First-principles data

| Crystal | System | Theory | Remark | Result |
|---|---|---|---|---|
| wurtzite ZnO with 25% Li and 25% In on the cation sublattice | zero stress, one Zn<sub>24</sub>Li<sub>12</sub>In<sub>12</sub>O<sub>48</sub> special quasirandom structure (SQS) | r2SCAN+rVV10 | not checked against measurements | clamped static relative permittivity perpendicular to the c axis 10.40; ε<sub>zz</sub> (static, z ∥ c) at constant strain 13.48 |
| clean Ru(0001) | S atom (in F3S; bonded to 3 F, and to Ru of the surface) of reacted SF6 (split into F3S (on Ru) and 3 × F (on Ru)), adsorbed at an areal density of 0.99/nm² | r2SCAN ΔSCF on r2SCAN+rVV10 geometries | not checked against measurements; other products may be lower | shift in S 2p3/2 core ionisation energy (binding energy plus adsorbate-free surface work function) relative to sulfur attached to 6 F in SF<sub>6</sub> gas -7.86 eV; initial-state S 2p3/2 binding energy shift (vs. S bound to 6 F in gaseous SF<sub>6</sub>, work function of the adsorbate-free surface added) -3.60 eV; S 2p3/2 binding-energy shift due to final-state effects, relative to sulfur bonded to 6 fluorine atoms in gaseous SF<sub>6</sub>, after adding the work function of the surface without adsorbates -4.26 eV |